According to DFT (PBEsol), ZrPdGe (P6_3mc, No. 186) has a density of electronic states g(E) within roughly 0.2 eV on either side of the Fermi level of 0.289 states/eV per atom, a G_H of 67.00 GPa, a Hill-averaged Young's modulus of 174.9 GPa, an energy relative to the Pnma phase of 97.16 meV/atom, a ν_H of 0.305 and a polycrystalline longitudinal sound velocity of 5.254 km s⁻¹.
At the SCAN level, hexagonal ε-NbN (P = 1.5 GPa) shows a density of electronic states g(E) within roughly 0.2 eV on either side of the Fermi level of 0.525 states/eV per atom.
According to GW (G0W0 from PBEsol), gamma′-Pt3Al has a density of electronic states g(E) within roughly 0.2 eV on either side of the Fermi level of 0.541 states/eV per atom and an average Fermi velocity of 3.920 10⁵ m/s.
At the rVV10 level, Sc4AsSe4 (C2/m, No. 12) shows a density of electronic states g(E) within roughly 0.2 eV on either side of the Fermi level of 0.290 states/eV per atom.
At the DFT (PBEsol) level, Co3Ga (Cmcm, No. 63) (lattice fixed to that of Co3Si) shows a density of electronic states g(E) within roughly 0.2 eV on either side of the Fermi level of 0.946 states/eV per atom, an electron spin polarization in an energy window around E_F of -48.05 %, a G_H of 77.24 GPa, a Hill-averaged Young's modulus of 212.1 GPa, a largest single-site spin moment (m_max) of 1.520 μ_B and a ν_H of 0.373.
At the rMS-RPBEl level, SrMg2Au2Sn2 (R-3m, No. 166) shows a density of electronic states g(E) within roughly 0.2 eV on either side of the Fermi level of 0.237 states/eV per atom.
At the HSE12s level, RhAgPtNiAl4 (Pmmm, No. 47) shows a density of electronic states g(E) within roughly 0.2 eV on either side of the Fermi level of 0.263 states/eV per atom.
At the r2SCAN meta-GGA level, Ni2Cu3 (Immm) (+2% biaxial strain in the (100) plane) shows a density of electronic states g(E) within roughly 0.2 eV on either side of the Fermi level of 0.888 states/eV per atom, an electron spin polarization in an energy window around E_F of -59.62 % and a largest single-site spin moment (m_max) of 0.478 μ_B.
At the HSE06+D3(BJ) level, Hf2TaSe6 (R-3, No. 148) (+1.6% (0001) biaxial strain) shows a density of electronic states g(E) within roughly 0.2 eV on either side of the Fermi level of 0.342 states/eV per atom.
According to DFT-LDA, Sc2ZrTaN4 (P2/m) (+2.25% uniaxial strain along [001], other dimensions held) has a density of electronic states g(E) within roughly 0.2 eV on either side of the Fermi level of 0.283 states/eV per atom.
According to r2SCAN meta-GGA, W3Pd2 (I4/mmm) (+1% biaxial strain in the (110) plane) has a density of electronic states g(E) within roughly 0.2 eV on either side of the Fermi level of 0.702 states/eV per atom, a strain energy of 1.258 meV/atom and a mean in-plane stress σ_∥ (positive = tensile) of 1.237 GPa.
At the DFT (PBEsol) level, CrV2Te4 (C2/m, No. 12) shows a density of electronic states g(E) within roughly 0.2 eV on either side of the Fermi level of 0.668 states/eV per atom, an electron spin polarization in an energy window around E_F of 12.39 % and a largest single-site spin moment (m_max) of 2.724 μ_B.
According to DFT (PBEsol), Y5NiSe4 (I4/m, No. 87) (+2.4% (001) biaxial strain) has a density of electronic states g(E) within roughly 0.2 eV on either side of the Fermi level of 0.707 states/eV per atom, a strain energy of 14.51 meV/atom and a mean in-plane stress σ_∥ (positive = tensile) of 3.932 GPa.
According to r2SCAN meta-GGA, TaNb3As2P2 (C2, No. 5) (+1.5% (001) biaxial strain) has a density of electronic states g(E) within roughly 0.2 eV on either side of the Fermi level of 0.150 states/eV per atom, a strain energy of 9.116 meV/atom and a mean in-plane stress σ_∥ (positive = tensile) of 5.869 GPa.
At the r2SCAN meta-GGA level, HfRh5 (Cmmm) (+3% biaxial strain in the (100) plane, other dimensions held) shows a density of electronic states g(E) within roughly 0.2 eV on either side of the Fermi level of 1.134 states/eV per atom and a mean in-plane stress σ_∥ (positive = tensile) of 14.00 GPa.
At the TPSS level, TaWCo4Al2 (P4/mmm) shows a density of electronic states g(E) within roughly 0.2 eV on either side of the Fermi level of 0.460 states/eV per atom, an electron spin polarization in an energy window around E_F of 15.69 % and a largest single-site spin moment (m_max) of 1.153 μ_B.
According to MS-PBEl, CuAl2-type Cr2B (+1% (001) biaxial strain) has a density of electronic states g(E) within roughly 0.2 eV on either side of the Fermi level of 0.746 states/eV per atom, a strain energy of 3.035 meV/atom and a mean in-plane stress σ_∥ (positive = tensile) of 5.355 GPa.
According to AM05, TcPt3O6 (Cmmm) (-1.5% biaxial strain in the (010) plane) (remark: doubtful: the result may owe much to the strain of another method's geometry) has a density of electronic states g(E) within roughly 0.2 eV on either side of the Fermi level of 0.450 states/eV per atom.
At the MS1 level, Pd6Pt (C2/m, No. 12) shows a density of electronic states g(E) within roughly 0.2 eV on either side of the Fermi level of 1.877 states/eV per atom.
At the HSE06 hybrid DFT level, GdCu2 (Imma, No. 74) (+1.5% (001) biaxial strain) shows a density of electronic states g(E) within roughly 0.2 eV on either side of the Fermi level of 0.535 states/eV per atom, an electron spin polarization in an energy window around E_F of 8.28 % and a largest single-site spin moment (m_max) of 7.188 μ_B.
At the DFT (PBEsol) level, Fe4Rh (I4/m) shows a density of electronic states g(E) within roughly 0.2 eV on either side of the Fermi level of 0.882 states/eV per atom, an electron spin polarization in an energy window around E_F of 11.64 %, a largest single-site spin moment (m_max) of 2.541 μ_B, a MCA energy density (+ easy axis, − easy plane) of 0.759 MJ/m³ and an atomic orbital magnetic moment (most magnetic element) of 0.057 μ_B.
At the DFT-LDA level, TaW2Cu (Fm-3m, No. 225) shows a density of electronic states g(E) within roughly 0.2 eV on either side of the Fermi level of 0.899 states/eV per atom.
According to r2SCAN+rVV10, ordered W0.5Mo0.5Pd2 (P4/mmm, No. 123) (shear strain of +3% between the [001] and [110] directions) has a density of electronic states g(E) within roughly 0.2 eV on either side of the Fermi level of 0.718 states/eV per atom.
According to HSE06 hybrid DFT, NiSbSe4 (C2/m, No. 12) has a density of electronic states g(E) within roughly 0.2 eV on either side of the Fermi level of 0.424 states/eV per atom.
According to AM05, TiMnCoGa (F-43m, No. 216) (-0.8% (001) biaxial strain) has a density of electronic states g(E) within roughly 0.2 eV on either side of the Fermi level of 1.639 states/eV per atom, an average Fermi velocity of 1.225 10⁵ m/s and a largest single-site spin moment (m_max) of 0.000 μ_B.
At the r2SCAN+rVV10 level, RuCoGe2Si2 (R-3m, No. 166) shows a density of electronic states g(E) within roughly 0.2 eV on either side of the Fermi level of 0.303 states/eV per atom.
At the HSE06 hybrid DFT level, MgAg2Zn6 (C2/m) shows a density of electronic states g(E) within roughly 0.2 eV on either side of the Fermi level of 0.213 states/eV per atom.
According to r2SCAN meta-GGA, an ultrathin sheet of InC12 (lattice fixed to that of LiC12) has a density of electronic states g(E) within roughly 0.2 eV on either side of the Fermi level of 0.136 states/eV per atom.
At the DFT (PBEsol) level, AgCu7 (Fm-3m, No. 225) shows a density of electronic states g(E) within roughly 0.2 eV on either side of the Fermi level of 0.320 states/eV per atom.
At the HSE06 hybrid DFT level, CuAsSe4 (C2/m) shows a density of electronic states g(E) within roughly 0.2 eV on either side of the Fermi level of 0.414 states/eV per atom.
At the r2SCAN meta-GGA level, Ti2Zn3Al3 (Pmmm) shows a density of electronic states g(E) within roughly 0.2 eV on either side of the Fermi level of 0.350 states/eV per atom.
At the r2SCAN+rVV10+SOC level, YScCTe (P6_3mc, No. 186) (lattice fixed to that of YScCSe) shows a density of electronic states g(E) within roughly 0.2 eV on either side of the Fermi level of 0.141 states/eV per atom.